DFT results

SrTi3Au5 (C2/m, monoclinic); DFT-r2SCAN; atomic volume: 19.1 Å3/atom
SiSeF8 (P-3, trigonal); r2SCAN+rVV10; atomic volume: 13.7 Å3/atom
Mg5VO6 (C2/m, monoclinic); r2SCAN+U; atomic volume: 9.4 Å3/atom
La2AlWN5 (Cc); DFT-r2SCAN; atomic volume: 15.1 Å3/atom
Cr6B (Pmmm, orthorhombic); DFT-r2SCAN; atomic volume: 11.7 Å3/atom
Ni3GaAs3 (R-3m, rhombohedral); r2SCAN+rVV10; atomic volume: 14.2 Å3/atom
Mn2FeGa (Imm2); DFT-r2SCAN; atomic volume: 13.0 Å3/atom
RbNdTa2O6 (P-1, triclinic); DFT-r2SCAN; atomic volume: 16.4 Å3/atom
Cs2Sn2Se3 (P213, cubic); rev-vdW-DF2; atomic volume: 36.6 Å3/atom
InGaSe (P3m1, trigonal); r2SCAN+rVV10; atomic volume: 25.6 Å3/atom
AgZn3ScSe5 (P3m1, trigonal); r2SCAN+rVV10; atomic volume: 21.6 Å3/atom
In2SiO5 (Pnnm, orthorhombic); DFT-r2SCAN; atomic volume: 14.3 Å3/atom
BiPuO4 (R-3m, rhombohedral); DFT-HSE06; atomic volume: 13.2 Å3/atom
Fe2SnGe (P21212, orthorhombic); DFT-r2SCAN; atomic volume: 18.5 Å3/atom
NbWMn6 (P4/nmm, tetragonal); DFT-r2SCAN; atomic volume: 15.5 Å3/atom
Rb10MnGa3Al6O20(OH)4 (P1); r2SCAN+rVV10; atomic volume: 14.8 Å3/atom
BaSnS3 (Pnma); r2SCAN+rVV10; atomic volume: 24.4 Å3/atom
Na2Se2O7 (P-1, triclinic); DFT-HSE06; atomic volume: 15.0 Å3/atom
PaMnCoSi2 (P4/nmm, tetragonal); DFT-r2SCAN; atomic volume: 15.2 Å3/atom
Dy2Mn3Co7 (P-3m1, trigonal); DFT-r2SCAN; atomic volume: 14.2 Å3/atom
Y2ThFe4Rh2Ge2Si4 (I4/mmm, tetragonal); DFT-r2SCAN; atomic volume: 16.6 Å3/atom
FeNiSi (Pnma, orthorhombic); DFT-PBEsol; atomic volume: 10.8 Å3/atom
Sr2CoSe4 (P21/c, monoclinic); DFT-r2SCAN; atomic volume: 25.8 Å3/atom
LaHfNbO5 (Pbca); DFT-r2SCAN; atomic volume: 13.0 Å3/atom